- Pb$_{2}$Te$_{3}$ in #15: r2SCAN+rVV10 electron effective mass along the b axis 0.21 m0, electron effective mass along a direction 9° from [101] 0.30 m0, electron effective mass along a direction 17° from [10$\bar{1}$] 1.1 m0
- Ba2MgBr6 in P21/c: r2SCAN+rVV10 electron effective mass along the b axis 0.34 m0, electron effective mass m$_{e}$* at 10° from a 0.36 m0, electron mass 10° off the ab-plane normal 0.40 m0
- Cu2MnZr8(PO4)12 in P-1: r2SCAN+U effective mass of electrons at an angle of 16° to the crystallographic b axis 6.3 m0, electron effective mass m$_{e}$* at 14° from a 18 m0
- Cs3Mo2I9 in P63/mmc: r2SCAN+U+rVV10 electron eff. mass (ab plane) 1.3 m0, conduction-band effective mass along c 20 m0
- Mg3AsP in P21/m: r2SCAN+rVV10 electron effective mass along the b axis 0.18 m0, m$_{e}$* (⊥ bc) 0.91 m0, conduction-band effective mass along c 2.0 m0
- Np$_{3}$LiCs$_{2}$O$_{12}$ in #166: r2SCAN electron eff. mass (ab plane) 28 m0
- NaNpTaO6 in P-31c: r2SCAN electron eff. mass (ab plane) 13 m0
- MnCa$_{3}$Br$_{2}$Cl$_{6}$ in #12: r2SCAN+U+rVV10 electron effective mass m$_{e}$* at 8° from a 0.76 m0, electron effective mass along the b axis 0.81 m0, electron mass 8° off the ab-plane normal 1.4 m0
- V$_{2}$TiO$_{6}$ in #8: r2SCAN+U electron effective mass along the b axis 3.2 m0, electron effective mass m$_{e}$* at 33° from a 9.6 m0, electron mass 33° off the ab-plane normal 44 m0
- RbK2MgBr5 in Immm: r2SCAN+rVV10 electron effective mass along a 0.35 m0, conduction-band effective mass along c 0.37 m0, electron effective mass along the b axis 0.40 m0
- In$_{4}$MnZnSe$_{8}$ in #81: r2SCAN+rVV10 electron eff. mass (ab plane) 0.17 m0, conduction-band effective mass along c 0.20 m0
- In2S3 in I41/amd: r2SCAN electron eff. mass (ab plane) 0.19 m0, conduction-band effective mass along c 0.22 m0